Calculated properties

intermetallic ZrMoAl₆ [P4/mmm], v_Mo[0], supercell size: 32 atoms
functional: GGA-PBEsol
density of states within about 0.4 eV of the Fermi level: 0.319 states/eV per atom

(101)-oriented intermetallic TiBi₂ surface [I4/mcm], 4.5 Å thick
functional: GGA-PBEsol
density of states within about 0.2 eV of the Fermi level: 0.896 states/eV per atom

intermetallic FeCo₂Ni [R3m]
functional: BEEF-vdW
net moment: 1.60 μB per atom

titanium disulfide [C2/m], free-standing 2D crystal, 3 layers thick
functional: r2SCAN-L
ionization potential: 5.93 eV

SmCo₂B₂ (samarium cobalt boride) [I4/mmm], (101) surface, 6.6 Å thick
functional: GGA-PBEsol
net moment: 1.20 μB per atom

AsIn₃PSb [P4̄m2], In_As[0], supercell size: 24 atoms
functional: LDA
remark: doubtful
net spin moment of the cell: 0.000 μB

intermetallic YRh₄NiGa₂ [P4/mmm], v_Ga[0] (8-fold site), supercell size: 32 atoms
functional: r²SCAN
mean outward shift of the defect site's first shell of neighbours: -0.031 Å
largest shift of a host atom: 0.056 Å

(100)-oriented AlAs₅BGa₃ surface [Imm2], 3.8 Å thick
functional: GGA-PBEsol
surface energy: 0.59 J/m²

Ta₂Cr₂O₁₁ (tantalum chromium oxide) [R3̄m], H_O (site 3 of 3), substitution level 1/22
functional: DSH
remark: doubtful: differences from other cells or methods may come from unequal k-meshes, smearings or other settings
largest spin moment on one atom: 1.284 μB

GdRuO₄ (gadolinium ruthenium oxide) [P2₁/c], (001) surface, 3.6 Å thick
functional: SevenNet-l3i5 (machine-learned potential)
remark: not the ground state
surface energy: 0.75 J/m²

LaSnSe (lanthanum tin selenide) [I4/mmm], Snᵢ[0], supercell size: 30 atoms
functional: MVS
density of states within about 0.4 eV of the Fermi level: 0.211 states/eV per atom

HfAs (hafnium arsenide) [R3m]
functional: HSE
density of states within about 0.4 eV of the Fermi level: 0.195 states/eV per atom

AlB2-type tantalum diboride, Br_B, substitution level 1/16
functional: SG4
substitution energy: 8.94 eV

(112̄0)-oriented Cl₂IK₃ surface [P3̄m1], 9.2 Å thick
functional: HSE
ionization potential: 5.95 eV

intermetallic BaRuIn₃ [R3̄m], Ag_Ru, substitution level 1/7
functional: r²SCAN
density of states within about 0.4 eV of the Fermi level: 0.465 states/eV per atom

FeCo₄Sb₄ (iron cobalt antimonide) [I4/m]
functional: GGA-PBEsol
remark: doubtful: the cell and its end members may not have kept one structure
energy of mixing from Fe5Sb4 and Co5Sb4 in the I4/m structure: -38.33 meV/atom

NiCuSn2 [Pmma]
functional: r²SCAN
density of states within about 0.4 eV of the Fermi level: 0.461 states/eV per atom

Ba₂O₂SeTeZn₂ [P3m1], As_Se, substitution level 1/4
functional: r²SCAN
substitution energy: 2.35 eV

TaCoSi (tantalum cobalt silicide) [Pnma], Hf_Ta, substitution level 1/8
functional: GGA-PBEsol
density of states within about 0.4 eV of the Fermi level: 0.498 states/eV per atom

Na₂NiH₄ (sodium nickel hydride) [I4/mmm], Liᵢ[0], supercell size: 35 atoms
functional: r²SCAN
density of states within about 0.4 eV of the Fermi level: 0.163 states/eV per atom

BaSrO₂ (barium strontium oxide) [P6̄m2], (112̄0) surface, 5.5 Å thick
functional: HSE
computed band gap: 1.72 eV

intermetallic Sr₂MgGa₃Sn₄ [P4̄m2], Mg_Sr[0], supercell size: 30 atoms
functional: r²SCAN
mean outward shift of the defect site's first shell of neighbours: -0.047 Å
largest shift of a host atom: 0.191 Å

Ga₄Al₃N₇ (gallium aluminum nitride) [Cm], Al_Ga[0] (site 4 of 4), supercell size: 28 atoms, reference: pure elements
functional: r2SCAN+D3(BJ)
defect formation energy: -1.91 eV

CoNi2Al4 [R-3m], (0001) surface, 19.4 Å film
functional: HSE
remark: doubtful: it includes the strain energy of another functional's geometry
surface energy: 1.76 J/m²

Y₂ScGaN₄ (yttrium scandium gallium nitride) [C2/m], Y_Sc[0], supercell size: 32 atoms, reference: pure elements
functional: HSE
remark: doubtful: it includes the strain energy of another functional's geometry
defect formation energy: 0.64 eV

InSbSSe2 [P3m1], sheet, 2 layers
functional: HSEsol
mean electron mass: 0.18 electron masses

Pt₅Ge (platinum germanide) [C2/m], (110) surface, 8.9 Å thick
functional: PET-MAD-S 1.6 (machine-learned potential)
surface energy: 1.53 J/m²

intermetallic SrMg₂Sn₄ [P1̄], v_Sr[0], supercell size: 28 atoms
functional: BLYP
density of states within about 0.4 eV of the Fermi level: 0.365 states/eV per atom

CoZnO2 [Pc], neutral Zn-on-Co antisite, 32-atom cell
functional: GGA-PBEsol
mean outward shift of the defect site's first shell of neighbours: 0.025 Å
largest shift of a host atom: 0.057 Å

distrontium cuprate [Immm], Nb_Cu, substitution level 1/5
functional: GGA-PBEsol
density of states within about 0.4 eV of the Fermi level: 0.184 states/eV per atom

SrGaSb (strontium gallium antimonide) [Pnma], (110) surface, 8.3 Å thick
functional: r²SCAN
mean distance to the nearest neighbour: 2.916 Å
distance between the film's outermost nuclei: 7.706 Å
shortest distance between two atoms: 2.686 Å

(0001)-oriented intermetallic VRu₃ surface [P6₃/mmc], 4.2 Å thick
functional: mBEEF
density of states within about 0.2 eV of the Fermi level: 1.257 states/eV per atom